Computed values

Crystal, Symmetry, System, Functional, Remark, Surface energy [J m-2]
(001) BiGa surface, P4/nmm, film 14.1 angstroms in thickness, LDA, doubtful: it includes the strain energy of another functional's geometry, 0.4
(110) full-Heusler Ga₂IrLi surface, -, film 8.5 angstroms in thickness, PBEsol, -, 1.1
(010) h-Al₂Ti surface, -, film 12.2 angstroms in thickness, EAM (force field), -, 1.1
(11-20) Zn₂Hg₃SeTe₄ surface, R3m, film 6.6 angstroms in thickness, LDA, doubtful: it includes the strain energy of another functional's geometry, 0.3
(11-20) Ta₂CSe surface, P-6m2, film 9.5 angstroms in thickness, PBE, -, 1.5
(100) HfCo₂Si₂ surface, I4/mmm, film 7.5 angstroms in thickness, optB86b-vdW, doubtful: it includes the strain energy of another functional's geometry, 2.9
Be3ZnS2Te2, R3m, "(11-20) surface, 5.8 Å film", PET-OMat-S+D3(BJ) (machine-learned potential), -, 0.6
(100) CrGeTe₂ surface, Pnnm, film 13.6 angstroms in thickness, PET-OMat-S (machine-learned potential), -, 0.2